Simulation summary

[r2SCAN meta-GGA] Si(111), with one H on each top Si atom, after 5.2 exchanges per nm² of H for Cl, one impact of a neutral 25 eV Ar atom, incident along the normal, aimed at a point 0.1 Å from the highest Si atom, on a line that passes 0.10 Å from H 1.5 Å above the top and 0.10 Å from Si at the top, slab at 0 K (remark: not checked against measurements; one trajectory, not a mean): reaction energy for initial slab + free projectile → relaxed slab + outgoing species at rest = 9.24 eV